{"formula": "amorphous Al₂O₃ with a surface F density of 7.2 nm⁻²", "case": "reaction RuCp2 → Ru(C5H5)* + C5H5* (RuCp2 = bis(cyclopentadienyl)ruthenium), 10 Pa gas pressure, 1.11 nm² cell", "xc": "transition-state theory on optB88-vdW//r²SCAN+rVV10", "remark": "r2SCAN+rVV10 missed its lab check on sticking probabilities; a lower path may exist; a structure isn't fully relaxed; one patch of a glass that a learned potential made; the slab has a lower form", "Arrhenius activation energy of the reaction from the adsorbed state at 250 °C [eV]": 3.03, "lg(k/s⁻¹) for the reaction starting from the adsorbed state, 250 °C": -16.9, "log10(k_rev/s⁻¹) at 250 °C": 9.0, "log10(forward TOF / s⁻¹) at 250 °C, without the back reaction": -20.1}
{"formula": "clean TiN (100) facet", "case": "reaction AlHMe2 → C2H6Al* + H* (by C-H scission, on the surface's metal atoms; AlHMe2 = hydridodimethylaluminium) at a full inhibitor layer of aniline (bound by aniline → C6H6N* + ½ H2; 4.5 per nm²), 10 Pa gas pressure, 1.78 nm² cell", "xc": "transition-state theory on rev-vdW-DF2//r²SCAN+rVV10", "remark": "not checked against measurements; an unconfirmed saddle; with estimated vibrations", "lg(k/s⁻¹) for the reaction starting from the adsorbed state, 250 °C": -10.8}
{"formula": "amorphous SiO₂ at 4.1 OH per nm² with surface O-WCl₄* formed via O-H* + WCl₅ → O-WCl₄* + HCl", "case": "reaction WCl4* + H2 → WHCl3* + HCl, 10 Pa gas pressure, 1.45 nm² cell", "xc": "transition-state theory on r²SCAN+rVV10", "remark": "not checked against measurements; one patch of a glass that a learned potential made; the precursor's own reaction is doubtful; the slab has a lower form", "Arrhenius-form activation energy for release of the gaseous product from the surface at 250 °C [eV]": 0.39, "log10(A_des / s⁻¹) for the gaseous product at 250 °C": 15.3, "250 °C desorption rate constant of the gaseous product, as log10(k/s⁻¹)": 11.5}
{"formula": "amorphous HfO2 with 6.7 OH per nm²", "case": "reaction O-H* + Ge2H6 → O-GeH3* + GeH4, 1.19 nm² cell, gas at 10 Pa", "xc": "transition-state theory on rev-vdW-DF2//r²SCAN+rVV10", "remark": "not checked against measurements; one patch of a glass that a learned potential made", "Arrhenius-form activation energy for release of the gaseous product from the surface at 250 °C [eV]": 0.23, "250 °C desorption rate constant of the gaseous product, as log10(k/s⁻¹)": 11.8}